First-principles data

According to PBEsol, the (001) surface plane of Gd2CoAl4Ge2 (I4/mmm) (9.7 Å thick layer) (remark: doubtful) has a near-E_F spin polarization of -6.39 %.
According to HSE06+D3(BJ), Ga_Zn in ZnC (P63/mmc) (x_Ga = 25%) has a near-Fermi-level density of states (DOS, window half-width ≈ 0.4 eV) of 0.149 states/eV per atom.